Crystal; Space group; Functional; Bulk modulus [GPa]
Ba2Mg3O2Sb2; I4/mmm; PET-OMat-S (machine-learned potential); 50